{"compound": "MgSnSbBi", "space_group": "R3m", "method": "DFT (r2SCAN)", "density of states within about 0.2 eV of the Fermi level [states/eV per atom]": 0.199, "mean Fermi velocity [10⁵ m/s]": 3.667}
{"compound": "MgBe4SSe4", "space_group": "I-4m2", "method": "hybrid DFT (HSE06)", "computed band gap [eV]": 3.5}
{"compound": "K2AuI", "space_group": "Fm-3m", "method": "DFT-PBEsol", "bulk modulus [GPa]": 16}
{"compound": "HfSnO4", "space_group": "C2/c", "method": "DFT (r2SCAN)", "mean electronic relative permittivity": 4.531, "long-wavelength refractive index (mean over directions)": 2.129}